formula, space group, case, functional, remark, result, measured
BeHgZnSe3, No. 44, -, hybrid DFT (HSE06), -, density 6.207 g/cm³; mean distance to the nearest neighbour 2.404 Å; lattice constant a 3.954 Å; lattice constant b 3.962 Å; lattice constant c 17.48 Å; mean distance from the Se site to its first shell of neighbours 2.430 Å, -
Sn7S2SeTe4, No. 160, -, DFT (r2SCAN), -, density 5.918 g/cm³; mean distance to the nearest neighbour 2.956 Å; lattice constant a 4.346 Å; lattice constant c 76.39 Å; mean distance from the Sn site to its first shell of neighbours 3.103 Å, -
MgHg2MnTe4, No. 115, -, hybrid DFT (HSE06), not the ground state, density 6.006 g/cm³; mean distance to the nearest neighbour 2.797 Å; lattice constant a 4.611 Å; lattice constant c 12.88 Å; mean distance from the Mn site to its 4 nearest neighbours 2.769 Å, -
BaAg2SiTe4, No. 23, -, DFT (r2SCAN), -, density 5.674 g/cm³; mean distance to the nearest neighbour 2.714 Å; lattice constant a 7.473 Å; lattice constant b 7.913 Å; lattice constant c 8.824 Å; mean distance from the Te site to its 3 nearest neighbours 2.822 Å, -
Pb2TeCl2, No. 164, -, DFT (r2SCAN), -, density 6.427 g/cm³; mean distance to the nearest neighbour 3.016 Å; lattice constant a 4.659 Å; lattice constant c 8.425 Å; mean distance from the Pb site to its 7 nearest neighbours 3.163 Å, -
TiPdCuAu, No. 119, -, DFT (r2SCAN), -, density 11.63 g/cm³; mean distance to the nearest neighbour 2.711 Å; lattice constant a 3.834 Å; lattice constant c 8.059 Å; mean distance from the Cu site to its 12 nearest neighbours 2.758 Å, -
K2NaIrH6, Fm-3m, +0.8% biaxial strain in the (110) plane, DFT (r2SCAN), -, density 3.809 g/cm³; mean distance to the nearest neighbour 1.981 Å; shortest distance from Ir to its first shell of neighbours 1.683 Å; longest distance from Ir to its first shell of neighbours 1.684 Å; strain normal to the (110) plane -0.401 %, -
CoFe, No. 166, -, DFT (PBEsol), -, density 8.680 g/cm³; mean distance to the nearest neighbour 2.425 Å; mean distance from Co to its 12 nearest neighbours 2.550 Å, CoFe (phase not stated): density 8031 kg/m³
Hg2PbSSe2, No. 156, -, DFT (r2SCAN), -, density 7.038 g/cm³; mean distance to the nearest neighbour 2.679 Å; lattice constant a 4.345 Å; lattice constant c 23.04 Å; mean distance from the Pb site to its 4 nearest neighbours 2.917 Å, -
GeB, No. 45, -, DFT (r2SCAN), -, density 5.223 g/cm³; mean distance to the nearest neighbour 1.922 Å; lattice constant a 5.394 Å; lattice constant b 6.420 Å; lattice constant c 6.128 Å; mean distance from the B site to its first shell of neighbours 1.785 Å, -
HgCd2Se3, Cc, -, hybrid DFT (HSE06), -, density 6.287 g/cm³; mean distance to the nearest neighbour 2.662 Å; lattice constant a 7.538 Å; lattice constant b 13.06 Å; lattice constant c 7.542 Å; β of the conventional cell 109.5 °, -
FeIr2Rh2, No. 8, -, DFT (r2SCAN), not the ground state, density 15.66 g/cm³; mean distance to the nearest neighbour 2.661 Å; lattice constant a 8.471 Å; lattice constant b 3.818 Å; lattice constant c 5.991 Å; β of the conventional cell 135.0 °, -
Rb3SeO4H, No. 215, -, DFT (r2SCAN), -, density 3.364 g/cm³; mean distance to the nearest neighbour 2.212 Å; lattice constant a 5.825 Å; mean distance from the Rb site to its 6 nearest neighbours 2.924 Å, -
PNS, No. 24, -, DFT (r2SCAN), -, density 2.468 g/cm³; mean distance to the nearest neighbour 1.761 Å; lattice constant a 4.792 Å; lattice constant b 5.446 Å; lattice constant c 7.944 Å; mean distance from the S site to its 2 nearest neighbours 2.097 Å, -
Ga2InAs3, P3m1, -, DFT (r2SCAN), -, density 5.381 g/cm³; mean distance to the nearest neighbour 2.480 Å; lattice constant a 4.110 Å; lattice constant c 10.11 Å; mean distance from the In site to its 4 nearest neighbours 2.592 Å, -
Cu2ZnGa2Se5, No. 8, -, DFT (r2SCAN), -, density 5.481 g/cm³; mean distance to the nearest neighbour 2.401 Å; lattice constant a 20.54 Å; lattice constant b 3.956 Å; lattice constant c 5.634 Å; β of the conventional cell 105.9 °, -
C38-type MnGeAl, -, -, DFT (PBEsol), -, density 5.996 g/cm³; mean distance to the nearest neighbour 2.540 Å; lattice constant a 2.771 Å; lattice constant c 11.15 Å; mean distance from the Ge site to its 14 nearest neighbours 3.054 Å, "density 5.65 g/cm³ (tetragonal), a = 3.914, c = 5.933 Å (Cu2Sb type)"
CuScCl4, No. 82, -, DFT (r2SCAN), -, density 2.589 g/cm³; mean distance to the nearest neighbour 2.314 Å; lattice constant c 10.57 Å; mean distance from the Sc site to its 4 nearest neighbours 2.359 Å, -
ordered KMgAs0.5Sb0.5, No. 99, -, DFT (r2SCAN), -, density 3.052 g/cm³; mean distance to the nearest neighbour 3.040 Å; lattice constant a 4.681 Å; lattice constant c 8.033 Å; mean distance from the K site to its 13 nearest neighbours 3.751 Å, -
ScAl2N3, Cmc21, -, DFT (r2SCAN), -, density 3.397 g/cm³; mean distance to the nearest neighbour 1.925 Å; lattice constant a 3.237 Å; lattice constant b 17.26 Å; lattice constant c 4.932 Å; mean distance from the Al site to its 4 nearest neighbours 1.905 Å, -
Li2ZnPbO4, No. 121, -, hybrid DFT (HSE06), -, density 5.917 g/cm³; mean distance to the nearest neighbour 1.990 Å; lattice constant a 4.701 Å; lattice constant c 8.903 Å; mean distance from the Zn site to its 4 nearest neighbours 1.981 Å, -
Rb2MgSiTe4, No. 121, -, hybrid DFT (HSE06), -, density 4.254 g/cm³; mean distance to the nearest neighbour 2.838 Å; lattice constant a 8.922 Å; lattice constant c 7.197 Å; mean distance from the Te site to its first shell of neighbours 2.534 Å, -
Ga2AlAs3, No. 119, -, DFT (r2SCAN), -, density 4.750 g/cm³; mean distance to the nearest neighbour 2.454 Å; lattice constant a 4.012 Å; lattice constant c 16.99 Å; mean distance from the As site to its 4 nearest neighbours 2.456 Å, -
Ba2SnMnO6, Fm-3m, -, DFT (r2SCAN), not the ground state, density 6.991 g/cm³; mean distance to the nearest neighbour 2.132 Å; lattice constant a 8.027 Å; mean distance from the Sn site to its 6 nearest neighbours 2.075 Å, -